[TASK] an O vacancy near the interface of Al2O3 on GaN(0001), 4.8 Å into the amorphous Al2O3 from interface 1, the Ga face, (0001), of GaN against Al2O3, at a site bonded to 3 Al (remark: one site in one model; a lower structure may be missing; the same calculation in HSE06 missed its lab check): transition level above valence band of GaN (+2/0) = 1.43 eV
[HISS] N-Ga3 dangling bond near the polar GaN/SiO2 interfaces, d = 1.1 Å into GaN, interface 2: N-polar GaN(000-1)/SiO2 (remark: one site in one model; the same calculation in HSE06 failed its lab check on Si and SiC): transition level above valence band of GaN (0/-1) = 2.15 eV